DFT results

A two-dimensional crystal of BiSeBr in P6_3mc (2-layer stack) was studied in PBEsol+D3(BJ) (remark: doubtful), where its IP equals 6.27 eV. Within r2SCAN meta-GGA, ZrIr2Co in C2/m (remark: doubtful: a missing or small moment may come from starting with too little spin, or none) is found to have a bulk modulus of 259 GPa. Within rVV10, As4SO3 in P1 is found to have a calculated density of 4.103 g/cc, an average nearest-neighbor distance ⟨d_NN⟩ of 1.939 Å, a cell parameter a of 5.203 Å, a lattice constant b of 5.204 Å, a cell length c of 6.204 Å and an average distance d_avg from S to the 2 nearest atoms of 2.320 Å. The (11-20) surface of MnCu3Al6 in P3m1 (6.1 Å thick layer) was studied in r2SCAN meta-GGA, where its average nearest-neighbor distance ⟨d_NN⟩ equals 2.473 Å, its film thickness t from the outermost nuclear positions equals 4.534 Å and its smallest interatomic separation equals 2.432 Å.